Task: estimate the DFT (PBE) result for Al₃Ga₂InN₆ (Cm, No. 8).
Answer: average electron effective mass 0.21 mₑ

Task: estimate the WC result for MgCdZn2O4 (Pm) (+4.5% shear strain between [100] and [010]).
Answer: average electron effective mass 0.16 mₑ

Q: What does DFT (PBEsol) give for cubic perovskite ZrPbO₃?
A: The average electron effective mass is 0.27 mₑ.

Q: What does DFT (PBEsol) give for CdZnIn4O8 (F-43m) (+1.5% uniaxial strain along [001], other dimensions held)?
A: The average electron effective mass is 0.15 mₑ.

Task: estimate the DFT (LDA) result for ordered AlP₀.₂₅As₀.₇₅ (Pmm2, No. 25).
Answer: average electron effective mass 0.36 mₑ

Q: What does MS2 give for MnMg₄O₅ (R-3m, No. 166)?
A: The average electron effective mass is 1.45 mₑ.

Task: estimate the TPSS result for ZrSi₇C₈ (Pm, No. 6).
Answer: average electron effective mass 0.44 mₑ

Task: estimate the PBE+U result for CaCdF₄ (Cmmm, No. 65).
Answer: average electron effective mass 0.58 mₑ

Task: estimate the DFT (r2SCAN) result for a sheet of CdCl₂.
Answer: average electron effective mass 0.47 mₑ

Q: What does PBE+D4 give for AlCuCl₄ (P2/m, No. 10) (uniaxially strained by +2.4% along [100], zero transverse strain)?
A: The average electron effective mass is 0.48 mₑ.

Task: estimate the DFT (PBE) result for Hf2S3O (P21) (+1.2% biaxial strain in the (001) plane).
Answer: average electron effective mass 0.91 mₑ

Q: What does DFT (r2SCAN) give for Sn₂SO₅ (C2/m, No. 12)?
A: The average electron effective mass is 0.66 mₑ.